DFT results

rev-vdW-DF2 run on SnSi5 (space group P-3m1) finished: density of states within about 0.4 eV of the Fermi level = 0.076 states/eV per atom